Simulation summary

SrAg₂Se₂ [I4/mmm] by PBEsol (remark: without LO-TO splitting) -> highest zone-center phonon frequency 170 cm⁻¹
SrCu [R-3m] by r2SCAN (remark: without LO-TO splitting) -> highest zone-center phonon frequency 174 cm⁻¹
Pb₃W₂N₆ [I4/mmm], at the lattice parameters of Ca₃W₂N₆ by PBEsol (remark: without LO-TO splitting) -> highest zone-center phonon frequency 891 cm⁻¹
BiSO₃F [P2₁/m] by HSE06 (remark: without LO-TO splitting) -> highest zone-center phonon frequency 999 cm⁻¹
Pb3SeTe2 [P-3m1] by CHGNet 0.3.0 (machine-learned potential) (remark: without LO-TO splitting) -> highest zone-center phonon frequency 97 cm⁻¹
AgCuIn₂ [Amm2] by PBEsol (remark: without LO-TO splitting) -> highest zone-center phonon frequency 177 cm⁻¹
NbAuAl₂ [P4/mmm] by r2SCAN (remark: without LO-TO splitting) -> highest zone-center phonon frequency 328 cm⁻¹
Na₄CdN₂ [R3̄m] by PET-OMAD-S (machine-learned potential) (remark: without LO-TO splitting) -> highest zone-center phonon frequency 572 cm⁻¹
GeSc₄STe₆ [P3̄m1] by rVV10 (remark: without LO-TO splitting) -> highest zone-center phonon frequency 254 cm⁻¹
LaCo₃Pd₂ [Cmmm], [010] axis strained uniaxially by -3% by MACE-MPA-0 (machine-learned potential) (remark: without LO-TO splitting) -> highest zone-center phonon frequency 235 cm⁻¹
Al₃BN₂P₂ [P4̄m2], +2.4% equibiaxial strain in (001), other strain components zero by LDA (remark: without LO-TO splitting) -> highest zone-center phonon frequency 698 cm⁻¹
Sc2PC [R-3m] by HSE06 (remark: without LO-TO splitting) -> highest zone-center phonon frequency 557 cm⁻¹
BaSrSi [F-43m] by vdW-DF2 (remark: without LO-TO splitting) -> highest zone-center phonon frequency 158 cm⁻¹
V₄PtZn [P4/mmm] by PBEsol (remark: without LO-TO splitting) -> highest zone-center phonon frequency 315 cm⁻¹
Cu3TaS2Te2 [Cmm2], -3% uniaxial strain along [010] by PBEsol (remark: without LO-TO splitting) -> highest zone-center phonon frequency 402 cm⁻¹
YGa₄N₅ [I4/m] by PET-OMAD-S+D3(BJ) (machine-learned potential) (remark: without LO-TO splitting) -> highest zone-center phonon frequency 667 cm⁻¹